Computed values

reaction of adsorbed Al(C₂H₅)₃Cl with adsorbed TiCl₃ to give adsorbed Al(C₂H₅)₂Cl and adsorbed Ti(C₂H₅)Cl₃ on Al-terminated γ-TiAl(110) | harmonic transition-state theory on rev-vdW-DF2 (remark: this method missed its lab check on barriers; the barrier may be too low, as DFT didn't follow the whole path) | log10 of the site-normalized forward rate constant in s⁻¹ at unit coverages, 200 °C 9.2 | log10 of the site-normalized forward rate constant in s⁻¹ at unit coverages, 300 °C 9.8 | log10 of the site-normalized forward rate constant in s⁻¹ at unit coverages, 400 °C 10.2 | log10 of the reverse rate constant in s⁻¹ at 300 °C, per site at unit coverages 4.3
the reaction CCHCHCHC* → CHCHCHC* + C* on Ru(0001) | harmonic transition-state theory on RPBE//rev-vdW-DF2 | log10 of the forward rate constant in s⁻¹ at 200 °C -4.1 | log10 of the forward rate constant in s⁻¹ at 300 °C -1.1 | log10 of the forward rate constant in s⁻¹ at 400 °C 1.1 | log10 of the reverse rate constant in s⁻¹ at 300 °C, per site at unit coverages 1.7
the reaction H2O2* → 2 OH* on Rh(111) | harmonic transition-state theory on r²SCAN+rVV10//rev-vdW-DF2 (remark: the same calculation in rev-vdW-DF2 missed its lab check on barriers; the saddle is mainly another motion than the bond's breaking; the slab's lower magnetic state isn't used) | log10 of the forward rate constant in s⁻¹ at 200 °C 12.0 | log10 of the forward rate constant in s⁻¹ at 300 °C 12.0 | log10 of the forward rate constant in s⁻¹ at 400 °C 12.1 | log10 of the reverse rate constant in s⁻¹ at 300 °C, per site at unit coverages -15.2 | log10 of the reaction probability per gas-surface collision at 300 °C 0.0
elementary step HCOO* + * → CO₂* + H* on Mo(111) | harmonic transition-state theory on optB88-vdW//rev-vdW-DF2 (remark: the same calculation in rev-vdW-DF2 missed its lab check on barriers; the path may rise further; only an estimate, as no saddle converged) | log10 of the forward rate constant in s⁻¹ at 200 °C 8.4 | log10 of the forward rate constant in s⁻¹ at 300 °C 9.1 | log10 of the forward rate constant in s⁻¹ at 400 °C 9.5 | log10 of the reverse rate constant in s⁻¹ at 300 °C, per site at unit coverages 5.3